SnS-type SnSiSeTe monolayer with Si and Se on top and Sn and Te on the bottom, coherent polarization switching at fixed lattice, s = path length over all atoms by r2SCAN+rVV10 (remark: not checked against measurements; the gap closes away from the polar form, so it's sensitive to the k-mesh) => relative energy at path length s = 0.26 Å (initial state taken as zero) 85.2 meV per 4-atom cell, relative energy at path length s = 0.49 Å (initial state taken as zero) 275.8 meV per 4-atom cell, relative energy at path length s = 0.72 Å (initial state taken as zero) 433.4 meV per 4-atom cell, relative energy at path length s = 0.99 Å (initial state taken as zero) 571.4 meV per 4-atom cell, relative energy at path length s = 1.26 Å (initial state taken as zero) 706.4 meV per 4-atom cell, relative energy at path length s = 1.55 Å (initial state taken as zero) 531.1 meV per 4-atom cell